First-principles data

* C on Si's site near the interface of nitrided SiO2 on the polar faces of 4H-SiC, 3.2 Å into the 4H-SiC from interface 1, the Si face, (0001), of 4H-SiC against nitrided SiO2, at a site bonded to 4 C: DFT-r2SCAN (remark: one site in one model; the same calculation in HSE06 missed its lab check) trap energy ET − EV for the +1/0 transition, with EV of 4H-SiC 0.33 eV, trap energy ET − EV for the 0/-1 transition, with EV of 4H-SiC 2.13 eV